Computed values

| formula | space group | case | theory | result |
|---|---|---|---|---|
| chalcopyrite silver aluminium sulfide | - | ε<sub>biax</sub> = -1.2% in the (110) plane | r²SCAN | energy relative to the unstrained cell 2.087 meV/atom; mean in-plane stress, positive in tension -1.281 GPa |
| ZnGaAlS<sub>2</sub>O<sub>2</sub> | C2 | +2% (001) biaxial strain, out-of-plane dimension fixed | r²SCAN | energy relative to the unstrained cell 7.730 meV/atom; mean in-plane stress, positive in tension 3.574 GPa |
| BaSrAgBi | F-43m | ε<sub>biax</sub> = +3% in the (111) plane | PET-OMAD-S (machine-learned potential) | energy relative to the unstrained cell 10.21 meV/atom; mean in-plane stress, positive in tension 1.580 GPa |
| Ba<sub>2</sub>Sn<sub>3</sub>O<sub>8</sub> | C2/m | ε<sub>biax</sub> = -0.75% in the (001) plane | SevenNet-l3i5 (machine-learned potential) | energy relative to the unstrained cell 0.699 meV/atom; mean in-plane stress, positive in tension -0.887 GPa |
| Mg<sub>2</sub>Cd<sub>2</sub>STe<sub>3</sub> | Cm | ε<sub>biax</sub> = -3.6% in the (001) plane | BEEF-vdW | energy relative to the unstrained cell 13.99 meV/atom; mean in-plane stress, positive in tension -1.849 GPa |
| InGaZnO4 | R3m | -3% biaxial strain in the (0001) plane, other dimensions held | r²SCAN | energy relative to the unstrained cell 30.47 meV/atom; mean in-plane stress, positive in tension -14.60 GPa |
| GaAl2P2As | P3m1 | +2.25% biaxial strain in the (0001) plane | r²SCAN | energy relative to the unstrained cell 12.22 meV/atom; mean in-plane stress, positive in tension 4.024 GPa |
| rock-salt magnesium selenide | - | ε<sub>biax</sub> = +4.5% in the (110) plane | GGA-PBEsol | energy relative to the unstrained cell 32.35 meV/atom; mean in-plane stress, positive in tension 5.379 GPa |
| Al<sub>2</sub>NP | Pmn2<sub>1</sub> | ε<sub>biax</sub> = +1.5% in the (001) plane | TPSS | energy relative to the unstrained cell 5.803 meV/atom; mean in-plane stress, positive in tension 4.146 GPa |
| Na<sub>2</sub>Ga<sub>2</sub>OSe<sub>3</sub> | C2 | [010] axis strained uniaxially by -0.5% | r²SCAN | energy relative to the unstrained cell 0.074 meV/atom; uniaxial stress, positive in tension -0.213 GPa |
| AcHgO<sub>6</sub>I | P312 | ε<sub>biax</sub> = -3% in the (0001) plane | SCAN+rVV10 | energy relative to the unstrained cell 19.08 meV/atom; mean in-plane stress, positive in tension -6.457 GPa |
| Heusler Fe<sub>2</sub>GaV | - | -2.25% (001) biaxial strain, out-of-plane dimension fixed | PET-MAD-S 1.6 (machine-learned potential) | energy relative to the unstrained cell 21.82 meV/atom; mean in-plane stress, positive in tension -14.34 GPa |
| La<sub>3</sub>In<sub>2</sub> | Immm | -3.6% (010) biaxial strain, out-of-plane dimension fixed | PET-OMAD-S (machine-learned potential) | energy relative to the unstrained cell 26.44 meV/atom; mean in-plane stress, positive in tension -4.165 GPa |
| ordered Cd<sub>0.6</sub>Hg<sub>0.4</sub>Se | R3m | ε<sub>biax</sub> = +0.5% in the (10-10) plane | GGA-PBEsol | energy relative to the unstrained cell 0.288 meV/atom; mean in-plane stress, positive in tension 0.331 GPa |
| Ta2O5 | Cmmm | +1.6% biaxial strain in the (010) plane | r²SCAN | energy relative to the unstrained cell 11.50 meV/atom; mean in-plane stress, positive in tension 8.137 GPa |
| BaSr<sub>3</sub>Mg<sub>2</sub>As<sub>4</sub> | Cm | [001] axis strained uniaxially by -0.75% | r²SCAN | energy relative to the unstrained cell 0.246 meV/atom; uniaxial stress, positive in tension -0.350 GPa |